First-principles data

formula  case  method  remark  result
the aqueous cleavage of the Si-N bond of Si(NHSiH3)3-NH2 (a cluster model of silicon nitride) by NH2OH (by its O)  3 further explicit waters, etchant at 1 mol/L, associative path  r2SCAN-D4/SMD//B3LYP-D4  this method missed its lab check; the change with temperature is unreliable; ωB97M-V's Si-N barriers are far below those from measured etch rates  common logarithm of the transition-state theory (TST) rate per bond per second in 1 molar etchant at 80 °C 2.2
Si–N bond cleavage in the silicon nitride cluster model Si(NH2)3-NH2 by HF with H3PO4 in aqueous solution  microsolvated by 3 additional H2O, c(preassociated etchant) = 1 mol/L, associative path  PBE0-D3(BJ)/SMD//B3LYP-D4  this method missed its lab check; the change with temperature is unreliable; ωB97M-V's Si-N barriers are far below those from measured etch rates  log10 of the Eyring rate constant per bond (s⁻¹) at 80 °C and 1 M preassociated etchant -3.3; log10 of the Eyring rate constant per bond (s⁻¹) at 160 °C and 1 M preassociated etchant -0.1
HF-mediated Si–N bond breaking with H3O⁺ participation in the Si(NH2)3-NHSiF3 cluster model of SiN_x in aqueous media  microsolvated by 3 additional H2O, c(preassociated etchant) = 1 mol/L, associative path  PBE0-D3(BJ)/SMD//B3LYP-D4  this method missed its lab check; the change with temperature is unreliable; probably overstates the barrier, as another protonated group would leave first; ωB97M-V's Si-N barriers are far below those from measured etch rates  log10 of the Eyring rate constant per bond (s⁻¹) at 80 °C and 1 M preassociated etchant 0.9
cleavage of the Ge–O bond in GeH3-OH by aqueous H3PO4  microsolvated by 3 extra waters, 1 mol/L etchant, associative route  r2SCAN-D4/SMD//B3LYP-D4  this method missed its lab check; the change with temperature is unreliable  common logarithm of the transition-state theory (TST) rate per bond per second in 1 molar etchant at 80 °C 4.6; common logarithm of the transition-state theory (TST) rate per bond per second in 1 molar etchant at 160 °C 4.5
Si–F bond cleavage in SiF3-F by H3PO4 in aqueous solution  microsolvated by 3 extra waters, 1 mol/L etchant, associative route  PBE0-D3(BJ)/SMD//B3LYP-D4  this method missed its lab check; the change with temperature is unreliable  common logarithm of the transition-state theory (TST) rate per bond per second in 1 molar etchant at 80 °C 5.0; common logarithm of the transition-state theory (TST) rate per bond per second in 1 molar etchant at 160 °C 4.9
HF2⁻-induced splitting of SiF3-SnH3 (SiGeSn model cluster) at its Si–Sn bond under aqueous conditions  microsolvated by 3 extra waters, 1 mol/L etchant, associative route  PBE0-D3(BJ)/SMD//B3LYP-D4  this method missed its lab check; the change with temperature is unreliable; rough, as its top isn't a saddle  common logarithm of the transition-state theory (TST) rate per bond per second in 1 molar etchant at 80 °C 7.4
the aqueous cleavage of the Hf-O bond of Hf(OH)3-OSi(OH)3 (a cluster model of a silicate of Hf) by HF2⁻  3 further explicit waters, etchant at 1 mol/L, a path on which the metal first binds the new group  ωB97M-V/C-PCM//B3LYP-D4  this method missed its lab check; the change with temperature is unreliable; rough, as its top isn't a saddle; the metal has fewer neighbors than in many solids, so may react far more easily than its film; the metal may hold too few waters; ωB97M-V's barriers on metals are below measured ones; forms with a further bridge, which can be much lower, were left out  common logarithm of the transition-state theory (TST) rate per bond per second in 1 molar etchant at 80 °C 0.9
the aqueous cleavage of the Si-N bond of Si(OH)2-NH in the ring Si(OH)2NH(SiH2NH)3 (a cluster model of silicon nitride) by water  3 further explicit waters, in pure water, associative path  ωB97M-V/C-PCM//B3LYP-D4  this method missed its lab check; the change with temperature is unreliable; a lower path may exist; ωB97M-V's Si-N barriers are far below those from measured etch rates  log10(k_Eyring/s⁻¹) per bond at 80 °C in pure water -2.2; log10(k_Eyring/s⁻¹) per bond at 160 °C in pure water -1.5